When Sn3TaS5Se3 [Pm] is calculated with rVV10, the ⟨d⟩ from the Ta site to its 6 NNs is 2.576 Å. We ran r²SCAN+D3(BJ) on Ta2WS5Te [Cm] and found that its ⟨d⟩ from the Ta site to its 6 NNs is 2.507 Å. When BaSrScTaO6 [Cm] is calculated with r2SCAN, the ⟨d⟩ from the Ta site to its 6 NNs is 1.992 Å. We ran r2SCAN on AlTaO4 [P2/c] and found that its ⟨d⟩ from the Ta site to its 6 NNs is 1.999 Å. When Ta4CN3 [P2/m] is calculated with r2SCAN, the ⟨d⟩ from the Ta site to its 6 NNs is 2.211 Å. We ran r2SCAN on Nb2Ta2CN3 [Pm] and found that its ⟨d⟩ from the Ta site to its 6 NNs is 2.231 Å. When NaLi2Ta3O6 [Cm] is calculated with r2SCAN, the ⟨d⟩ from the Ta site to its 6 NNs is 2.142 Å. We ran HSE06 on VTaO5 [C2/c] and found that its ⟨d⟩ from the Ta site to its 6 NNs is 1.975 Å.